| formula | space group | system | method | result |
|---|---|---|---|---|
| rhombohedral intermetallic Co2AgAl4 | R-3m, No. 166 | - | MS0 | electronic density of states near the Fermi level (within about 0.2 eV) 0.400 states/eV per atom; spin polarisation near the Fermi level -25.50 %; largest on-site spin moment 0.985 μ_B |
| cubic intermetallic GdHg | Pm-3m, No. 221 | (1 1 0) face, 7.8 Å thin film | hybrid DFT (HSE06) | WF 3.49 eV |
| monoclinic intermetallic Co5Ga6 | C2/m, No. 12 | - | hybrid DFT (HSE06) | electronic density of states near the Fermi level (within about 0.4 eV) 0.291 states/eV per atom |
| Sc3AsSe2 | C2/m | - | DFT (PBEsol) | calculated bandgap energy 0.00 eV |